First-principles data

When the point defect Os(Zr) in m-ZrO2 (charge 0, spin 1, about C1 symmetry, nucleus: Os with 6 O at 1.92 to 2.15 Å, part of the defect and with the most spin) is calculated with DD-PBE0 on HSE06 geometries (remark: transition-metal guests' couplings missed their lab check; the orbital term is left out, and may be large; the isotropic part lacks core polarization), the axial ¹⁸⁹Os hyperfine coupling b (A∥ = a + 2b) is 47.5 MHz.
When the point defect Os(Hf) in monoclinic HfO2 (P21/c) (charge +2, spin 1, about C1 symmetry, nucleus: Os with 7 O at 1.88 to 2.09 Å, part of the defect and with the most spin) is calculated with HSE06 hybrid DFT (remark: transition-metal guests' couplings missed their lab check; the orbital term is left out, and may be large; the isotropic part lacks core polarization; in a test radical the isotropic part was over 25% off the all-electron value), the axial ¹⁸⁹Os hyperfine coupling b (A∥ = a + 2b) is 23.7 MHz.
When the point defect Os(Mg) in magnesium oxide MgO (charge +2, spin 1, about D4h symmetry, nucleus: Os with 6 O at 1.98 to 2.05 Å, part of the defect and with the most spin) is calculated with HSE06 hybrid DFT (remark: transition-metal guests' couplings missed their lab check; the orbital term is left out, and may be large; the isotropic part lacks core polarization; in a test radical the isotropic part was over 25% off the all-electron value), the axial ¹⁸⁹Os hyperfine coupling b (A∥ = a + 2b) is 44.0 MHz.